{"compound": "Mn2C", "space_group": "P6_3/mmc", "system": "fixed Mn2N cell", "method": "PET-OMat-S (machine-learned potential)", "modulus of rigidity (Hill average) [GPa]": 213.1, "Young's modulus E in the Hill approximation [GPa]": 512.5, "second-order elastic constant C11 [GPa]": 560.8, "second-order elastic constant C12 [GPa]": 157.2, "second-order elastic constant C13 [GPa]": 123.9, "second-order elastic constant C33 [GPa]": 652.6}
{"compound": "MnNiZn6", "space_group": "I4/mmm", "method": "PET-OMat-S (machine-learned potential)", "remark": "doubtful", "modulus of rigidity (Hill average) [GPa]": 42.28, "Young's modulus E in the Hill approximation [GPa]": 110.3, "Poisson's ratio from the Hill-averaged bulk and shear moduli": 0.305, "polycrystalline P-wave velocity [km/s]": 4.342, "polycrystalline transverse sound velocity [km/s]": 2.300, "Debye temperature from elastic constants [K]": 324.3}